First-principles data

* Al$_{5}$Ni$_{2}$Co$_{2}$Ru(110) surface (P4mm), 4.1 Å thin film: WC (remark: doubtful: it includes the strain energy of another functional's geometry) surface energy 2.4 J/m2
* Sn$_{3}$TiSr(11$\bar{2}$0) surface (P6$_{3}$/mmc), 13.8 Å thin film: vdW-DF-cx (remark: doubtful: it includes the strain energy of another functional's geometry) surface energy 1.1 J/m2
* CsSrBr$_{3}$ (cesium strontium bromide) (R3c), (11$\bar{2}$0) slab, 8.4 Å thin film: r2SCAN meta-GGA (remark: doubtful: it includes the strain energy of another functional's geometry) surface energy 0.2 J/m2
* Pd$_{2}$ScMg$_{2}$(11$\bar{2}$0) surface (P$\bar{3}$m1), 9.0 Å thin film: r2SCAN+SOC (remark: doubtful: it includes the strain energy of another functional's geometry) surface energy 1.1 J/m2
* Sn$_{2}$Pt$_{2}$NbSc(100) surface (Pmn2$_{1}$), 4.4 Å thin film: r2SCAN meta-GGA surface energy 1.7 J/m2
* Ga$_{3}$PAs$_{2}$(110) surface (C222$_{1}$), 15.9 Å thin film: HSE06 hybrid DFT surface energy 1.1 J/m2
* Cu$_{3}$Sr(11$\bar{2}$0) surface (R$\bar{3}$m), 4.2 Å thin film: vdW-DF-cx surface energy 1.3 J/m2
* SnAg(110) surface (I4/m), 15.0 Å thin film: PET-OMAD-S (machine-learned potential) surface energy 0.5 J/m2